Simulation summary

| crystal | space group | system | lab value | method | remark | result |
|---|---|---|---|---|---|---|
| ordered FeSe$_{0.5}$Te$_{0.5}$ | Pmmn | (100) surface, thickness t = 3.9 Å | - | DFT-LDA | doubtful: it includes the strain energy of another functional's geometry | surface energy 0.44 J/m² |
| TaWMo$_{2}$S$_{8}$ | P$\bar{6}$m2 | neutral S vacancy (site 4 of 4), supercell size: 36 atoms | - | GFN1-xTB (tight binding) | - | density of states within about 0.4 eV of the Fermi level 0.226 states/eV per atom |
| calcium selenite | Pnma | - | - | RPBE | doubtful: it includes the strain energy of another functional's geometry | energy of formation -1.69 eV per atom |
| BeFeNiSi | F$\bar{4}$3m | - | - | PET-OMat-S (machine-learned potential) | - | bulk modulus 223 GPa |
| SrCaSTe | R3m | (11$\bar{2}$0) surface, thickness t = 6.6 Å | - | PBE0@PBE | - | calculated band gap 2.83 eV |
| Si$_{2}$CGe | P3m1 | P replacing C, site fraction 1/9 | - | MACE-MPA-0 (machine-learned potential) | - | substitution energy -0.56 eV |
| Mg$_{3}$HgSTe$_{3}$ | P3m1 | (11$\bar{2}$0) surface, thickness t = 4.5 Å | - | HSE06@PBE | - | ionization potential 6.12 eV |
| InGa$_{2}$Al$_{2}$As$_{5}$ | Imm2 | Fe replacing Ga (site 2 of 2), site fraction 1/6 | - | revTPSS | doubtful: it includes the strain energy of another functional's geometry | substitution energy 1.97 eV |
| rubidium fluoroborate | Cmcm | Zn replacing B, site fraction 1/6 | - | GGA-PBEsol | - | net spin moment of the cell 1 μB; largest spin moment on one atom 0.256 μB |
| CaAl$_{2}$Si$_{2}$ | - | (11$\bar{2}$0) surface slab, about 8 Å thick, with strontium in place of the outermost calcium | - | optB88-vdW | - | ionization potential 3.70 eV |
| CoNiAl$_{2}$ | P2$_{1}$ | (001) surface, thickness t = 13.7 Å | - | r²SCAN | - | density of states within about 0.2 eV of the Fermi level 0.645 states/eV per atom |
| niobium(III) nitride | I4$_{1}$md | (110) surface, thickness t = 7.2 Å | - | TPSS | - | ionization potential 2.68 eV |
| carbon | R$\bar{3}$m | 2D sheet, 4-layer slab | - | r²SCAN+rVV10 | - | cleavage energy 0.40 J/m² |
| body-centered cubic strontium | - | (001) surface, thickness t = 11.7 Å | - | r²SCAN | - | density of states within about 0.2 eV of the Fermi level 1.625 states/eV per atom |
| CdSnSb$_{2}$ | R3m | (11$\bar{2}$0) surface, thickness t = 7.1 Å | - | PET-OMat-S (machine-learned potential) | - | surface energy 0.32 J/m² |
| ordered Sn$_{0.5}$Ge$_{0.25}$Si$_{0.25}$ | R3m | (11$\bar{2}$0) surface, H-passivated thin film, t = 6.4 Å | - | GGA-PBEsol | - | distance between the film's outermost nuclei other than H 4.258 Å; shortest distance between two atoms other than H 2.579 Å |
| NaLaGa8 | C2/m | (010) surface, 6.6 Å film | - | GGA-PBE | - | density of states within about 0.2 eV of the Fermi level 0.467 states/eV per atom |
| Fe$_{2}$Ni$_{3}$ | C2/m | (100) surface, thickness t = 10.8 Å | - | GGA-PBE | - | mean distance to the nearest neighbour 2.454 Å; distance between the film's outermost nuclei 9.861 Å; shortest distance between two atoms 2.403 Å |
| HfMoN$_{2}$ | P$\bar{6}$m2 | neutral Mo vacancy, supercell size: 36 atoms | - | GGA-PBEsol | - | density of states within about 0.4 eV of the Fermi level 0.468 states/eV per atom |
| In$_{2}$GaAl$_{3}$Sb$_{2}$As$_{4}$ | Cm | - | - | r²SCAN | - | volume 26.7 Å³ per atom |
| TiIrO$_{4}$ | P2$_{1}$/c | (010) surface, thickness t = 6.9 Å | - | PW91 | - | work function 6.49 eV |
| cesium aluminum bromide | Pnma | (001) surface, thickness t = 10.3 Å | - | HSE06@PBE | - | calculated band gap 5.51 eV |
| TiC | Immm | - | TiC (Fm-3m): density 4.9 g/cm³ (whisker) | GGA-PBE | - | density 4.885 g/cm³; mean distance to the nearest neighbour 2.167 Å; mean distance from Ti to its 6 nearest neighbours 2.167 Å |
| SnCuO$_{2}$ | P4mm | - | - | PBE+D3(BJ)+U | - | volume 14.6 Å³ per atom |
| IrPtSi$_{2}$ | Pmn2$_{1}$ | (100) surface, thickness t = 7.1 Å | - | DFT-LDA | - | surface energy 2.28 J/m² |
| RbLaF4 | R-3m | - | - | PBEsol+D3(BJ) | doubtful | hole mass (harmonic mean over directions) 4.059 m_e |
| rutile titanium(IV) oxide | - | (001) surface, thickness t = 4.5 Å | TiO2 (rutile, P42/mnm): electron affinity 4 eV (single crystal, vacuum-reduced n-type, derived using Au work function 4.9 eV, Au Schottky barrier height) | GGA-PBE | - | electron affinity 4.06 eV |
| 3R-MoS2 | R3m | sheet, 1 layer | MoS2 (P63/mmc): electron affinity 4 eV | DFT-LDA | - | electron affinity 4.21 eV |
| Hf$_{2}$CN | P4/mmm | (110) surface, thickness t = 4.5 Å | - | GGA-PBEsol | - | work function 2.63 eV |
| VTaC$_{2}$ | P4/mmm | - | - | GGA-PBE | - | lattice constant a 3.081 Å; lattice constant c 4.340 Å; density 10.31 g/cm³; mean distance to the nearest neighbour 2.170 Å; shortest distance between two atoms 2.170 Å |
| CuInSTe | R3m | (11$\bar{2}$0) surface, thickness t = 8.4 Å | - | GGA-PBEsol | - | surface energy 0.31 J/m² |
| Sr$_{2}$HfTiO$_{6}$ | I4/m | - | - | GGA-PBEsol | doubtful | mean electron mass 0.77 electron masses |